First-principles data

We ran r2SCAN on Sc3CaSe4 (space group Cmmm, orthorhombic) and found that its reflectance (450 nm) is 11 %, its reflectance (550 nm) is 6 %, its reflectance (633 nm) is 39 % and its reflectance (650 nm) is 44 %.